[RPBE] Ru in P63/mmc, jump of one solute Nb atom into a neighboring Ru vacancy, 2.7 Å jump with fractional vector 1, 1, 0 (remark: not checked against measurements): migration barrier = 1.34 eV